First-principles data

[r2SCAN+rVV10] Pm-3m KMgH3(110) grown on R-3c GaF3(10-14): W_sep = 1.79 J m-2, closest atomic contact across the interface = 1.56 angstrom, interface dipole barrier = -2.46 eV
[r2SCAN+rVV10] P4/nmm LaOF(001) grown on I-42m Cu2CdSnTe4(001): W_sep = 0.43 J m-2, closest atomic contact across the interface = 2.13 angstrom, interface dipole barrier = -0.37 eV